Al8NP7 in P-4m2, neutral vacancy on the aluminum sublattice (V_{Al}) (next to 4 P), 64 atoms per supercell, pure elements as reference | r2SCAN | formation enthalpy: 5.43 eV
InGaAl2S6 in C2/c, neutral vacancy on the sulfur sublattice (V_{S}) (next to 1 Al, 1 Ga and 1 In), 40 atoms per supercell, pure elements as reference | HSE06 (remark: doubtful: it includes the strain energy of another functional's geometry) | formation enthalpy: 1.93 eV
BiSO in I4/mmm, (100) surface, 7.8 Å film | r2SCAN | ionization energy: 4.73 eV
InGaS2 in P2_1/m | r2SCAN | CBM effective mass: 0.40 mₑ
In2Ga2AlN5 in Cm, neutral gallium self-interstitial (Ga_{i}), 30 atoms per supercell, pure elements as reference | PBEsol | formation enthalpy: 6.09 eV
TaW4Mo5 in P4/mmm | EAM (force field) (remark: without LO-TO splitting) | highest-frequency Γ mode without LO–TO splitting: 240 cm⁻¹
Ni5In2Sn in Cmmm | r2SCAN | computed electronic band gap: 0.00 eV
Mo2BC in Cmcm | r2SCAN+SOC | computed electronic band gap: 0.00 eV; vs experiment: band gap 0 eV (a metal, no gap)
Rh3Sn in I4/mmm | LDA | electronic density of states near the Fermi level (within about 0.4 eV): 1.107 states/eV per atom
6R-TaS2, germanium at the tantalum position (Ge_{Ta}) (site 2 of 2), substituted fraction x = 1/8 | LDA | electronic density of states near the Fermi level (within about 0.4 eV): 0.421 states/eV per atom
Sr5N2Se2 in C2/m, (110) surface, film thickness 9.2 Å | HSE06 | conduction band minimum below the vacuum level: 2.53 eV
MoRu2Ni in Imm2 | PBEsol | volume per atom: 13.1 Å3/atom
InGaSe2 in P3m1, sheet, 2 layers | LDA | CBM effective mass: 0.14 mₑ
LaY4Al5 in P4/mmm, neutral vacancy on the yttrium sublattice (V_{Y}) (site 2 of 2), calculated in a cell of 40 atoms | r2SCAN | electronic density of states near the Fermi level (within about 0.4 eV): 0.511 states/eV per atom
In5NAs4 in I-4, lead at the indium position (Pb_{In}) (next to 4 As), substituted fraction x = 1/20 | PET-MAD-S 1.6 (machine-learned potential) | energy of substitution: 1.04 eV
BaZn2Sb2 in Pnma, (010) surface, film thickness 9.0 Å | r2SCAN+D3(BJ) | conduction band minimum below the vacuum level: 2.90 eV
TiS in P63/mmc, Bi substituting for Ti, 1 in 18 | SevenNet-l3i5 (machine-learned potential) | energy of substitution: 5.25 eV
Tl3CO3F in P6_3/m, boron at the carbon position (B_{C}), substituted fraction x = 1/4 | PBEsol (remark: doubtful: the moment doesn't fit the electron count, so bands are partly filled on this k-mesh) | total spin magnetic moment of the cell: 0.875 Bohr magnetons | largest atomic spin magnetic moment: 0.152 Bohr magnetons
Ti8Ge4AlSnPb2 in C2/m | r2SCAN+SOC (remark: doubtful: it includes the strain energy of another functional's geometry) | alloy formation enthalpy from the P2/m parent compounds Ti4Ge2SnPb and Ti4Ge2AlPb: 1.095 meV/atom
Ni5Pt3Pd6Al2 in C2 | GAM (remark: doubtful) | magnetic moment: 0.28 μB/atom
TaNbCrRu in P4mm | PBEsol (remark: without LO-TO splitting) | highest-frequency Γ mode without LO–TO splitting: 287 cm⁻¹
ScRu2CoGa4 in R-3m, (11-20) surface, film thickness 4.2 Å | PBEsol | vacuum work function: 4.25 eV
MgLaRhSi2 in I-4m2, bismuth at the silicon position (Bi_{Si}), substituted fraction x = 1/10 | optB86b-vdW | electronic density of states near the Fermi level (within about 0.4 eV): 0.454 states/eV per atom
Sc8MgZn3Ga4 in Pm-3m | r2SCAN-L (remark: doubtful: it includes the strain energy of another functional's geometry) | alloy formation enthalpy from the Fm-3m parent compounds Sc2ZnGa and Sc2MgGa: -0.966 meV/atom